Task: estimate the PBEsol result for InGa₂Al₃N₆ (space group P3m1) (-2% uniaxial strain along [0001]).
Answer: average electron effective mass 0.26 m₀

Q: What does PET-OMAD-S (machine-learned potential) give for SiSn (space group P63/mmc)?
A: The bulk modulus B_0 is 57 GPa.

Task: estimate the PBEsol result for ordered Cd₀.₅Zn₀.₅F₂ (space group Cmmm) (at 9 GPa) (remark: without LO-TO splitting).
Answer: highest optical phonon frequency at Γ 552 cm⁻¹

Task: estimate the PBE result for Al₄P₂AsSb (space group Cm) (+3% uniaxial strain along [010]).
Answer: average electron effective mass 0.36 m₀